PBE0-D3(BJ) gives gaseous [Cd(NEtMe)2]2 a d_min(Cd-N), central atom to ligand of 2.032 angstrom, a maximum Cd-N distance between the central atom and its ligands of 2.279 angstrom, an intrinsic atomic orbital charge on the central Cd of 1.34 e, a central-atom Cd charge from Bader charge analysis of 1.05 e and a central atom–central atom distance of 3.210 angstrom.